Calculated properties

formula & system & functional & remark & stable charge state q for E_F anywhere in the In₀.₅Ga₀.₅As band gap [e] \\
\hline
Ge on Ga's site near the interface of Al2O3 on cation-terminated In0.5Ga0.5As(001) & 3.6 Å into the In0.5Ga0.5As from interface 1, the upper cation-terminated (001) face of In0.5Ga0.5As against Al2O3 & DFT-r2SCAN & one site in one model; shallow levels aren't counted & 1 \\
V_P near the interface of pseudomorphic In₀.₅Ga₀.₅As on InP(001) & 2.3 Å into the InP from interface 1, at a site bonded to 4 In & DFT-HSE06 & one site in one model; shallow levels aren't counted & 1 \\